Computed values

glassy InGaZnO$_4$, Zn atom (bonded to 4 O and 1 H; to 5 O without the defect; 1.83 Å from the defect) at an O vacancy holding two H (charge +2; as one H on metal and a hydroxyl; the missing O was bonded to 1 In, 1 Ga and 1 Zn; nearest metals Zn at 1.9 Å, Ga at 2.0 Å, In at 2.5 Å, Ga at 2.7 Å and Ga at 3.1 Å); r2SCAN (remark: not checked against measurements; a learned potential made the glass; without the cell's charged background, about 0.2 eV higher per unit of positive charge; with the core hole its sign may differ); initial-state ΔBE(Zn 1s) vs. the Zn mean in the defect-free film: 0.60 eV; initial-state Zn 1s core-level shift (CLS) from the same atom's binding energy in the pristine structure: 0.47 eV